{"compound": "Cd5SSe3Te", "space_group": "R3m", "method": "PET-MAD-S 1.6 (machine-learned potential)", "remark": "without LO-TO splitting", "highest-frequency Γ mode without LO–TO splitting [1/cm]": 272}
{"compound": "BaAl2Ge2", "space_group": "I4/mmm", "method": "DFT-PBEsol", "electron-phonon resistivity at 300 K [μΩ·cm]": 24.2}
{"compound": "CdMg2S2Se", "space_group": "Imm2", "method": "vdW-DF3-opt2", "conduction-band effective mass [m_0]": 0.20}
{"compound": "MoIr5", "space_group": "Cmmm", "system": "at 4 gigapascals", "method": "GAM", "mean density of states in a window of roughly ±0.2 eV centred on EF [states/eV per atom]": 0.771}
{"compound": "Zr3S5Te", "space_group": "P3m1", "system": "at 1.5 GPa", "method": "rVV10", "theoretical E_gap [eV]": 0.00}
{"compound": "MoP4", "space_group": "C2/c", "method": "optB88-vdW", "E_f [eV atom⁻¹]": -0.35}
{"compound": "InSBr", "space_group": "P3m1", "method": "HSE06+D3(BJ)", "theoretical E_gap [eV]": 3.28}
{"compound": "Rh2ZnAl", "space_group": "Fm-3m", "system": "ε_[001] = -1%, uniaxial", "method": "DFT-PBEsol", "softest optical mode frequency at q = 0 (negative if unstable) [1/cm]": 198.7}